## rock-salt EuSe
r2SCAN+rVV10 results
reflectivity at 450 nm: 18 %
reflectivity at 550 nm: 16 %
reflectivity at 633 nm: 15 %
reflectivity at 650 nm: 15 %

## BaPdCl5 [Immm]
r2SCAN+rVV10 results
E_form: -1.67 eV per atom

## Sc-Ta-Al compound ScTaAl4 [F-43m]
r²SCAN results
interband ε2 at 3 eV: 19
interband ε2 at 5 eV: 12

## Rb2GaNp3O12 [C2/m]
r2SCAN+U results
distance to the convex hull: 60 meV per atom
mass density: 6.18 g/cm³